First-principles data

1. RuMg₃O₆ (space group R-3), (10-10) facet: r2SCAN E_vac − E_F 5.95 eV
2. HgCuSe₂ (space group I-42d), (102) facet: r2SCAN E_vac − E_F 5.65 eV
3. MgIr2Al (space group Fm-3m), (210) surface: r2SCAN E_vac − E_F 4.27 eV
4. In5Bi3 (space group I4/mcm), (111) surface: r2SCAN+rVV10 E_vac − E_F 4.16 eV
5. Nb₃Te₂ (space group I4/mmm), (001) facet: r2SCAN+D4 E_vac − E_F 3.86 eV
6. Al₇Au₄Y₃ (space group Immm), (132) facet: r2SCAN E_vac − E_F 3.97 eV
7. Nb₂HfC₂ (space group R-3m), (01-18) facet: r2SCAN+rVV10 E_vac − E_F 3.67 eV
8. Co₂ErSi₂ (space group I4/mmm), (105) facet, nonmagnetic calculation: r2SCAN E_vac − E_F 3.96 eV